First-principles data

* CuAl in Pmma, on the lattice of AgAl: r2SCAN meta-GGA average nearest-neighbor distance ⟨dNN⟩ 2.763 Å, ⟨dNN⟩ (Cu site, 12-fold coordination) 2.846 Å
* LiPbNO in R3m, on the lattice of LiGeNO: r2SCAN meta-GGA average nearest-neighbor distance ⟨dNN⟩ 1.855 Å, ⟨dNN⟩ (Pb site, 4-fold coordination) 2.035 Å
* In2GaN3 in P-3m1, #164, +2% biaxial strain in the (0001) plane, other dimensions held: DFT (PBEsol) average nearest-neighbor distance ⟨dNN⟩ 2.265 Å, minimum first-shell distance around N 2.210 Å, longest center-to-vertex distance in the N coordination polyhedron 2.338 Å
* TaZrVN3 in P3, #143, on the lattice of TaNbVN3: r2SCAN meta-GGA average nearest-neighbor distance ⟨dNN⟩ 2.047 Å, average Zr-site bond length (first coordination sphere) 2.153 Å
* Hf3GeO8 in C2/m, #12, on the lattice of Ti3GeO8: r2SCAN meta-GGA average nearest-neighbor distance ⟨dNN⟩ 1.899 Å, ⟨dNN⟩ (Hf site, 6-fold coordination) 2.008 Å
* LiFeF6 in R-3, #148, +1.8% shear strain between [0001] and [11-20]: HSE06 hybrid DFT average nearest-neighbor distance ⟨dNN⟩ 1.777 Å, minimum first-shell distance around F 1.739 Å, longest center-to-vertex distance in the F coordination polyhedron 1.740 Å
* Al3PSb2 in P3m1, #156, on the lattice of Ga3PSb2: r2SCAN meta-GGA average nearest-neighbor distance ⟨dNN⟩ 2.507 Å, ⟨dNN⟩ (Al site, 4-fold coordination) 2.565 Å
* MoAl in Pmma, #51, on the lattice of MoPt: r2SCAN meta-GGA average nearest-neighbor distance ⟨dNN⟩ 2.678 Å, ⟨dNN⟩ (Al site, 12-fold coordination) 2.781 Å
* ordered HgS0.4Te0.6 in Imm2, #44, on the lattice of Cd5S2Te3: r2SCAN meta-GGA average nearest-neighbor distance ⟨dNN⟩ 2.668 Å, ⟨dNN⟩ (Hg site, 4-fold coordination) 2.726 Å
* TaRu2Si in P4/mmm, #123, on the lattice of WRu2Si: r2SCAN meta-GGA average nearest-neighbor distance ⟨dNN⟩ 2.547 Å, ⟨dNN⟩ (Ta site, 12-fold coordination) 2.792 Å
* Ta2NbCN2 in Pm, +1.5% shear strain between [100] and [010]: r2SCAN meta-GGA average nearest-neighbor distance ⟨dNN⟩ 2.084 Å, minimum first-shell distance around Ta 2.030 Å, longest center-to-vertex distance in the Ta coordination polyhedron 2.189 Å
* Nb2MoAl in Ama2, #40, on the lattice of W2MoAl: r2SCAN meta-GGA average nearest-neighbor distance ⟨dNN⟩ 2.545 Å, ⟨dNN⟩ (Nb site, 14-fold coordination) 2.885 Å
* Ga3AlAs2Sb2 in Pmm2, on the lattice of Ga3AlP2Sb2: r2SCAN meta-GGA average nearest-neighbor distance ⟨dNN⟩ 2.481 Å, ⟨dNN⟩ (As site, 4-fold coordination) 2.452 Å
* HfSiO4 in I41/a, #88, on the lattice of HfGeO4: r2SCAN meta-GGA average nearest-neighbor distance ⟨dNN⟩ 1.761 Å, ⟨dNN⟩ (Si site, 4-fold coordination) 1.675 Å
* TiZrGe in I4/mmm, #139, on the lattice of TiVGe: r2SCAN meta-GGA average nearest-neighbor distance ⟨dNN⟩ 2.460 Å, ⟨dNN⟩ (Zr site, 8-fold coordination) 2.637 Å
* CdSn2I6 in C2/m, #12, +1% uniaxial strain along [100], other dimensions held: r²SCAN+rVV10 average nearest-neighbor distance ⟨dNN⟩ 3.081 Å, minimum first-shell distance around Cd 3.007 Å, longest center-to-vertex distance in the Cd coordination polyhedron 3.035 Å
* Y2FeZnC in P4/mmm, +3.6% uniaxial strain along [110], other dimensions held: r2SCAN meta-GGA average nearest-neighbor distance ⟨dNN⟩ 2.358 Å, minimum first-shell distance around Fe 1.818 Å, longest center-to-vertex distance in the Fe coordination polyhedron 1.818 Å
* NiBi2 in C2/m, #12, +2.4% uniaxial strain along [001], other dimensions held: r2SCAN meta-GGA average nearest-neighbor distance ⟨dNN⟩ 2.680 Å, minimum first-shell distance around Bi 2.709 Å, longest center-to-vertex distance in the Bi coordination polyhedron 3.023 Å
* Ag5Sn in R32, #155, on the lattice of Pd5Sn: r2SCAN meta-GGA average nearest-neighbor distance ⟨dNN⟩ 2.785 Å, ⟨dNN⟩ (Ag site, 12-fold coordination) 2.806 Å
* NaH2N in P-421m, #113, -1.5% biaxial strain in the (001) plane, other dimensions held: HSE06+D3 average nearest-neighbor distance ⟨dNN⟩ 1.372 Å, minimum first-shell distance around N 1.023 Å, longest center-to-vertex distance in the N coordination polyhedron 1.023 Å
* Ta3Cr in Pm-3n, #223, on the lattice of Mo3Cr: r2SCAN meta-GGA average nearest-neighbor distance ⟨dNN⟩ 2.527 Å, ⟨dNN⟩ (Ta site, 14-fold coordination) 2.853 Å
* ZrV5C6 in P4/mmm, on the lattice of ZrTi5C6: DFT (PBEsol) average nearest-neighbor distance ⟨dNN⟩ 2.082 Å, ⟨dNN⟩ (V site, 6-fold coordination) 2.172 Å
* RbLiWO4 in I-4, on the lattice of CsLiWO4: HSE06 hybrid DFT average nearest-neighbor distance ⟨dNN⟩ 2.002 Å, ⟨dNN⟩ (Rb site, 12-fold coordination) 3.413 Å
* VWCN in Pmn21, on the lattice of NbWCN: r2SCAN meta-GGA average nearest-neighbor distance ⟨dNN⟩ 2.198 Å, ⟨dNN⟩ (V site, 6-fold coordination) 2.222 Å